DFT results

r2SCAN+rVV10 run on melt-quenched amorphous Al-Ba-Si-B-O (cation ratio Al:Ba:Si:B = 31:25:25:19) (remark: a learned potential made the glass) finished: average bond length = 2.109 Å, ΔE_f = -3.09 eV atom⁻¹
r2SCAN+rVV10 run on melt-quenched amorphous Al-K-B-Si-O (cation ratio Al:K:B:Si = 35:24:23:18) (remark: a learned potential made the glass) finished: average bond length = 2.102 Å, ΔE_f = -2.85 eV atom⁻¹
r2SCAN+rVV10 run on melt-quenched amorphous B-Na-Si-O (cation ratio B:Na:Si = 46:28:26) (remark: a learned potential made the glass) finished: average bond length = 1.828 Å, ΔE_f = -2.60 eV atom⁻¹
r2SCAN+rVV10 run on amorphous Si59Li30B11 oxide (remark: a learned potential made the glass) finished: average bond length = 1.718 Å, ΔE_f = -2.82 eV atom⁻¹